Computed values

SiW (No. 129) by optB88-vdW => near-Fermi-level density of states (DOS, window half-width ≈ 0.2 eV) 0.246 states/eV per atom, ⟨v_F⟩ 4.641 10⁵ m/s
HfNiTi2Si4 (No. 6) by r²SCAN => near-Fermi-level density of states (DOS, window half-width ≈ 0.2 eV) 0.537 states/eV per atom
Y2RuAl (P4/mmm) by r²SCAN => near-Fermi-level density of states (DOS, window half-width ≈ 0.2 eV) 0.485 states/eV per atom, ⟨v_F⟩ 5.227 10⁵ m/s, orientationally averaged unscreened plasma frequency 4.606 eV, in-plane Drude plasma frequency 4.441 eV, Drude plasma energy ħω_p along the c axis 4.917 eV, mean ρ_0 × λ over crystal directions 15.15 10⁻¹⁶ Ω m²
ordered Sn0.4Si0.2Ge0.4 (No. 160), P = 4 GPa by HISS => near-Fermi-level density of states (DOS, window half-width ≈ 0.2 eV) 0.043 states/eV per atom
SrZnGa2Sn (No. 44) by MGGAC => near-Fermi-level density of states (DOS, window half-width ≈ 0.2 eV) 0.165 states/eV per atom
Ir2ZnGa (No. 123) by r2SCAN+SOC => near-Fermi-level density of states (DOS, window half-width ≈ 0.2 eV) 0.233 states/eV per atom
MgTi2Au3 (No. 123) by PBEsol+SOC => near-Fermi-level density of states (DOS, window half-width ≈ 0.2 eV) 0.892 states/eV per atom, largest on-site spin moment 0.559 μ_B, largest orbital moment magnitude on any atom 0.011 μ_B
Ti2TaGe (Fm-3m), on the lattice of Ti2TaSn by rev-vdW-DF2 => near-Fermi-level density of states (DOS, window half-width ≈ 0.2 eV) 0.814 states/eV per atom, ⟨v_F⟩ 3.088 10⁵ m/s